Formula, Space group, Case, Method, Strain energy [meV/atom], "Average in-plane normal stress (+ tensile, − compressive) [GPa]"
SiGe, P-6m2, "+1.5% biaxial strain parallel to (10-10), zero out-of-plane strain", Tersoff (force field), 6.134, 2.981